First-principles data

Task: estimate the r2SCAN+rVV10 result for C16H12O5 (P-1).
Answer: energy above the convex hull 257 meV atom⁻¹, energy of cohesion 5.27 eV/atom and D_calc 1.63 g/cm^3

Q: What does r2SCAN+rVV10 give for Sb3AsSe6 (P2_1/m)?
A: The valence band DOS mass is 1.0 m_0, the valence band effective density of states Nv at 300 K is 2.6e+19 cm⁻³ and the splitting of the top two valence bands is 0.22 eV.

Task: estimate the r2SCAN meta-GGA result for Ca3Ni2In5 (P4/mbm).
Answer: average Bader volume of Ca 14.7 Å³, average Bader volume of Ni 18.6 Å³ and average Bader volume of In 28.9 Å³

Task: estimate the HSE06 hybrid DFT result for GdNi2O4 (C2/c).
Answer: calculated Eg^dir 2.36 eV